DFT results

[LDA] CuInP₂S₆-type monolayer CuInP₂S₆, at +4% biaxial strain, in a form with the mobile ion in the middle plane, moved towards the phosphorus, on the polar form's lattice (remark: not checked against measurements): energy difference from the polar phase = 277.93 meV per 10-atom cell